DFT results

LaUAs2 (P4/mmm), (110) surface, 5.9 Å film
functional: hybrid DFT (HSE06)
remark: doubtful
electron work function: 3.54 eV

WRuCu₂Al₆ (C2), gold-for-copper substitution (AuCu) (14-fold site), site fraction 1/6
functional: BEEF-vdW
average DOS within approximately ±0.4 eV of the Fermi level: 0.460 states/eV per atom

LaGa₂Si₂ (P3̄m1), antimony-for-silicon substitution (SbSi), site fraction 1/18
functional: DFT (LDA)
remark: doubtful: it includes the strain energy of another functional's geometry
substitution energy: -0.11 eV

SrPd₂Ga (R3̄m)
functional: DFT (r2SCAN)
average DOS within approximately ±0.4 eV of the Fermi level: 0.389 states/eV per atom

Cs₂RbNbOF₅ (100) (I4mm), t_film = 9.9 Å
functional: hybrid DFT (HSE06)
remark: doubtful: it includes the strain energy of another functional's geometry
γ_surf: 0.25 J m-2

SrAg2InGa (Imm2), (010) surface, 8.9 Å film
functional: r²SCAN+SOC
electron work function: 3.47 eV

YMnCo4 (F-43m)
functional: DFT (r2SCAN)
a: 6.940 angstrom

Li3RhH4 (Cmcm), neutral H vacancy (site 2 of 2), 48-atom cell
functional: PBEsol+DMFT
largest paramagnetic-state d-shell local moment at long times: 0.227 Bohr magnetons
maximum instantaneous local moment of a d shell: 0.973 Bohr magnetons